Computed values

Calculations on the (112) surface of ZrMoN2 [Pnma] with r²SCAN yield a work function of 4.06 eV.

With r²SCAN, we obtain for BaTi5Al3 [P4/nmm] a formation energy of -0.21 eV per atom.

Calculations on In2SiTe5 [C2221] with r2SCAN+rVV10 yield a density of 5.33 g/cm³, an energy above competing phases of 44 meV/atom and a cohesive energy of 3.10 eV/atom.

Calculations on Mg2Cd3S5 [Cmc21] with r2SCAN+rVV10 yield a volume of 24.0 Å³ per atom.